Computed values

* HNMe2 adsorbed on Si(111), with one CH3 on each top Si atom, coverage 0.87 per nm², intact: ωB97M-V//r2SCAN+rVV10 (remark: not checked against measurements) binding energy to the surface (negative if bound) -0.31 eV
* InI₃ adsorbed on the α-cristobalite SiO₂ (101) surface (4.9 single silanols nm⁻²), coverage 0.61 per nm², intact: RPBE-D3//r2SCAN+rVV10 (remark: the same calculation in r2SCAN+rVV10 missed its lab check; counts from the monomer, though the vapour can be largely dimers) binding energy to the surface (negative if bound) -0.92 eV